{"compound": "CsRbNaAlH₆", "space_group": "F-43m", "method": "PBEsol+D3(BJ)", "remark": "doubtful: it includes the strain energy of another functional's geometry", "energy of mixing ΔE_mix (reference states: Rb₂NaAlH₆ and Cs₂NaAlH₆, both in space group Fm-3m) [meV/atom]": 3.298}